According to r2SCAN+D3(BJ), TiMo6 (R-3m) has a volume of 15 Å³ per atom.